Computed values

Task: estimate the DFT-r2SCAN result for LiNO3 [R-3c].
Answer: volume per atom 9.4 Å^3/atom